LiSn2I5 (C2), +2% uniaxial strain along [100]; HSE12s+SOC; calculated bandgap: 1.57 eV